With r2SCAN+rVV10, we obtain for a substrate-free Hf0.5Zr0.5O2 film 5 cation layers thick, cut parallel to the (111) plane of the monoclinic P21/c crystal (Hf and Zr occupying alternate planes, -3% equibiaxial strain, adsorbate-free) (remark: not checked against measurements) a mean bond length of oxygen with 2 cation neighbours on the face of higher vacuum level E_vac of 2.00 Å, an avg. O Bader charge (bound to 2 cations, higher-E_vac face) of -1.26 e, a mean bond length of oxygen with 3 cation neighbours on the face of higher vacuum level E_vac of 2.14 Å, an avg. O Bader charge (bound to 3 cations, higher-E_vac face) of -1.33 e, a mean bond length of oxygen with 4 cation neighbours on the face of higher vacuum level E_vac of 2.19 Å and an avg. O Bader charge (bound to 4 cations, higher-E_vac face) of -1.34 e.